- amorphous indium gallium zinc oxide with an atomic ratio of In:Ga:Zn = 1:4:1, O atom (bonded to 1 In and 2 Ga; 2.87 Å from the defect) at an O vacancy holding one H (charge -1; as H on metal; the missing O was bonded to 1 In, 2 Ga and 1 Zn; nearest metals Zn at 2.1 Å, In at 2.2 Å, Ga at 2.2 Å, Ga at 2.8 Å and Zn at 3.1 Å): DFT (r2SCAN) (remark: not checked against measurements; a learned potential made the glass; it may ionize in a larger cell; metals trap two of the electrons, and in HSE06 such forms are almost never as stable as charge +1; without the cell's charged background, about 0.2 eV higher per unit of positive charge; with the core hole its sign may differ) initial-state O 1s binding-energy shift (relative to its element's mean in the defect-free film) -0.25 eV, initial-state O 1s binding-energy shift (relative to the same atom without the defect) 0.17 eV
- indium gallium oxide (amorphous, 3 In per 1 Ga), O atom (bonded to 2 In and 2 Ga; 2.79 Å from the defect) at an O vacancy with one H 3.6 Å away (charge -1; as H on metal; the missing O was bonded to 3 In and 1 Ga; the metals nearest to the vacant site are Ga at 1.3 Å, In at 1.7 Å, In at 2.6 Å, In at 2.6 Å and In at 3.7 Å): DFT (r2SCAN) (remark: not checked against measurements; a learned potential made the glass; metals trap two of the electrons, and in HSE06 such forms are almost never as stable as charge +1; without the cell's charged background, about 0.2 eV higher per unit of positive charge; with the core hole its sign may differ) initial-state O 1s binding-energy shift (relative to its element's mean in the defect-free film) 0.54 eV, initial-state O 1s binding-energy shift (relative to the same atom without the defect) -0.19 eV
- amorphous indium gallium zinc oxide with an atomic ratio of In:Ga:Zn = 2:1:2, O atom (bonded to 1 In, 1 Ga and 1 Zn; to 2 In, 1 Ga and 1 Zn without the defect; 2.43 Å from the defect) at an O vacancy holding two H (charge +2; as one H on metal and a hydroxyl; the missing O was bonded to 2 In and 1 Zn; nearest metals In at 1.8 Å, Zn at 2.5 Å, Zn at 2.7 Å, In at 2.8 Å and Zn at 3.2 Å): DFT (r2SCAN) (remark: not checked against measurements; a learned potential made the glass; the structure isn't a minimum in HSE06; includes a lasting rearrangement of the glass; without the cell's charged background, about 0.2 eV higher per unit of positive charge; with the core hole its sign may differ) initial-state O 1s binding-energy shift (relative to its element's mean in the defect-free film) -0.17 eV, initial-state O 1s binding-energy shift (relative to the same atom without the defect) -0.22 eV
- gallium zinc oxide (amorphous, 5 Ga per 1 Zn), O atom (bonded to 3 Ga; 2.84 Å from the defect) at interstitial H (charge -1; as H on metal; nearest metals Ga at 1.6 Å, Zn at 2.2 Å, Zn at 2.8 Å, Ga at 2.9 Å and Ga at 3.0 Å): DFT (r2SCAN) (remark: not checked against measurements; a learned potential made the glass; usually not the lowest form at this charge; without the cell's charged background, about 0.2 eV higher per unit of positive charge; with the core hole its sign may differ) initial-state O 1s binding-energy shift (relative to its element's mean in the defect-free film) 0.36 eV, initial-state O 1s binding-energy shift (relative to the same atom without the defect) 0.02 eV
- amorphous indium gallium zinc oxide with an atomic ratio of In:Ga:Zn = 4:1:1, O atom (bonded to 4 In; 3.61 Å from the defect) at interstitial H (charge -1; as a hydroxyl; nearest metals In at 2.5 Å, In at 2.7 Å, In at 2.8 Å, In at 3.2 Å and In at 3.3 Å): DFT (r2SCAN) (remark: not checked against measurements; a learned potential made the glass; metals trap two of the electrons, and in HSE06 such forms are almost never as stable as charge +1; includes a lasting rearrangement of the glass; without the cell's charged background, about 0.2 eV higher per unit of positive charge; with the core hole its sign may differ) initial-state O 1s binding-energy shift (relative to its element's mean in the defect-free film) 0.20 eV, initial-state O 1s binding-energy shift (relative to the same atom without the defect) -0.01 eV
- amorphous-phase Ga2O3, O atom (bonded to 3 Ga; to 4 Ga without the defect; 2.36 Å from the defect) at interstitial H (charge -1; as a hydroxyl; nearest metals Ga at 2.3 Å, Ga at 2.3 Å, Ga at 2.4 Å, Ga at 2.5 Å and Ga at 2.9 Å): DFT (r2SCAN) (remark: not checked against measurements; a learned potential made the glass; metals trap two of the electrons; includes a lasting rearrangement of the glass; without the cell's charged background, about 0.2 eV higher per unit of positive charge; with the core hole its sign may differ) initial-state O 1s binding-energy shift (relative to its element's mean in the defect-free film) -0.02 eV, initial-state O 1s binding-energy shift (relative to the same atom without the defect) -0.20 eV
- amorphous indium gallium zinc oxide with an atomic ratio of In:Ga:Zn = 2:1:1, O atom (bonded to 1 In, 1 Ga and 1 Zn; 2.80 Å from the defect) at an O vacancy holding one H (charge +1; as H on metal; the missing O was bonded to 1 In and 2 Ga; nearest metals Ga at 1.7 Å, Ga at 2.2 Å, In at 2.3 Å, In at 3.0 Å and Zn at 3.4 Å): DFT (r2SCAN) (remark: not checked against measurements; a learned potential made the glass; without the cell's charged background, about 0.2 eV higher per unit of positive charge; with the core hole its sign may differ) initial-state O 1s binding-energy shift (relative to its element's mean in the defect-free film) 0.18 eV, initial-state O 1s binding-energy shift (relative to the same atom without the defect) 0.25 eV
- amorphous In-Ga-Zn oxide (In:Ga:Zn = 3:1:1), O atom (bonded to 1 In and 3 Zn; 3.25 Å from the defect) at an O vacancy holding one H (charge +1; as H on metal; the missing O was bonded to 2 In and 2 Zn; nearest metals Zn at 1.9 Å, Zn at 1.9 Å, In at 2.1 Å, In at 2.5 Å and Zn at 3.7 Å): DFT (r2SCAN) (remark: not checked against measurements; a learned potential made the glass; without the cell's charged background, about 0.2 eV higher per unit of positive charge; with the core hole its sign may differ) initial-state O 1s binding-energy shift (relative to its element's mean in the defect-free film) 0.58 eV, initial-state O 1s binding-energy shift (relative to the same atom without the defect) 0.03 eV
- amorphous In-Ga oxide (In:Ga = 1:5), O atom (bonded to 1 In and 2 Ga; 1.95 Å from the defect) at interstitial H (charge +1; as a hydroxyl; nearest metals Ga at 2.4 Å, Ga at 2.6 Å, Ga at 2.9 Å, Ga at 2.9 Å and In at 3.1 Å): DFT (r2SCAN) (remark: not checked against measurements; a learned potential made the glass; includes a lasting rearrangement of the glass; without the cell's charged background, about 0.2 eV higher per unit of positive charge; with the core hole its sign may differ) initial-state O 1s binding-energy shift (relative to its element's mean in the defect-free film) -0.10 eV, initial-state O 1s binding-energy shift (relative to the same atom without the defect) 0.14 eV
- amorphous In-Ga-Zn oxide (In:Ga:Zn = 1:2:1), O atom (bonded to 1 In, 1 Ga and 1 Zn; 3.12 Å from the defect) at an O vacancy (charge 0; the missing O was bonded to 1 In and 2 Ga; nearest metals Ga at 1.5 Å, Ga at 1.6 Å, In at 2.3 Å, Zn at 2.9 Å and Zn at 2.9 Å): DFT (r2SCAN) (remark: not checked against measurements; a learned potential made the glass; with the core hole its sign may differ) initial-state O 1s binding-energy shift (relative to its element's mean in the defect-free film) -0.15 eV, initial-state O 1s binding-energy shift (relative to the same atom without the defect) -0.20 eV
- amorphous indium gallium zinc oxide with an atomic ratio of In:Ga:Zn = 3:2:1, O atom (bonded to 2 In and 1 Ga; 3.75 Å from the defect) at an O vacancy (charge +2; the missing O was bonded to 3 In; nearest metals In at 2.0 Å, In at 2.3 Å, In at 2.4 Å, Ga at 3.1 Å and Ga at 3.4 Å): DFT (r2SCAN) (remark: not checked against measurements; a learned potential made the glass; without the cell's charged background, about 0.2 eV higher per unit of positive charge; with the core hole its sign may differ) initial-state O 1s binding-energy shift (relative to its element's mean in the defect-free film) -0.34 eV, initial-state O 1s binding-energy shift (relative to the same atom without the defect) -0.03 eV
- amorphous indium gallium zinc oxide with an atomic ratio of In:Ga:Zn = 2:1:3, O atom (neighbours Ga at 1.87 Å (which has 4 O), Zn at 1.96 Å (4 O), In at 2.12 Å (5 O), Zn at 2.20 Å (5 O); 2.83 Å from the defect) at an O vacancy holding one H (charge +1; as H on metal; the missing O was bonded to 2 In and 1 Ga; nearest metals In at 2.1 Å, In at 2.3 Å, Ga at 2.7 Å, Zn at 3.0 Å and Ga at 3.2 Å): DFT (r2SCAN) (remark: not checked against measurements; a learned potential made the glass; includes a lasting rearrangement of the glass; without the cell's charged background, about 0.2 eV higher per unit of positive charge; with the core hole its sign may differ) initial-state O 1s binding-energy shift (relative to its element's mean in the defect-free film) 0.04 eV, initial-state O 1s binding-energy shift (relative to the same atom without the defect) 0.39 eV
- indium zinc oxide (amorphous, 1 In per 5 Zn), O atom (bonded to 2 In and 2 Zn; 2.62 Å from the defect) at interstitial H (charge +1; as a hydroxyl; nearest metals Zn at 2.4 Å, Zn at 2.5 Å, Zn at 2.5 Å, Zn at 2.6 Å and In at 2.7 Å): DFT (r2SCAN) (remark: not checked against measurements; a learned potential made the glass; without the cell's charged background, about 0.2 eV higher per unit of positive charge; with the core hole its sign may differ) initial-state O 1s binding-energy shift (relative to its element's mean in the defect-free film) 0.01 eV, initial-state O 1s binding-energy shift (relative to the same atom without the defect) -0.12 eV
- amorphous indium gallium zinc oxide with an atomic ratio of In:Ga:Zn = 1:1:4, O atom (bonded to 1 In, 1 Ga and 2 Zn; 3.21 Å from the defect) at interstitial H (charge -1; as a hydroxyl; nearest metals Zn at 2.5 Å, Zn at 2.5 Å, In at 2.7 Å, Zn at 2.7 Å and Zn at 2.8 Å): DFT (r2SCAN) (remark: not checked against measurements; a learned potential made the glass; metals trap two of the electrons, and in HSE06 such forms are almost never as stable as charge +1; includes a lasting rearrangement of the glass; without the cell's charged background, about 0.2 eV higher per unit of positive charge; with the core hole its sign may differ) initial-state O 1s binding-energy shift (relative to its element's mean in the defect-free film) 0.09 eV, initial-state O 1s binding-energy shift (relative to the same atom without the defect) -0.66 eV
- indium zinc oxide (amorphous, 2 In per 1 Zn), O atom (bonded to 3 In and 1 Zn; 3.96 Å from the defect) at interstitial H (charge -1; as H on metal; nearest metals Zn at 1.7 Å, In at 2.0 Å, Zn at 2.5 Å, In at 3.1 Å and In at 3.3 Å): DFT (r2SCAN) (remark: not checked against measurements; a learned potential made the glass; usually not the lowest form at this charge; includes a lasting rearrangement of the glass; without the cell's charged background, about 0.2 eV higher per unit of positive charge; with the core hole its sign may differ) initial-state O 1s binding-energy shift (relative to its element's mean in the defect-free film) -0.45 eV, initial-state O 1s binding-energy shift (relative to the same atom without the defect) 0.24 eV
- indium gallium oxide (amorphous, 2 In per 1 Ga), O atom (bonded to 3 Ga; 3.45 Å from the defect) at an O vacancy (charge +2; the missing O was bonded to 3 Ga; nearest metals Ga at 2.2 Å, Ga at 2.5 Å, Ga at 2.6 Å, Ga at 2.8 Å and Ga at 3.1 Å): DFT (r2SCAN) (remark: not checked against measurements; a learned potential made the glass; the structure isn't a minimum in HSE06; without the cell's charged background, about 0.2 eV higher per unit of positive charge; with the core hole its sign may differ) initial-state O 1s binding-energy shift (relative to its element's mean in the defect-free film) 0.77 eV, initial-state O 1s binding-energy shift (relative to the same atom without the defect) -0.13 eV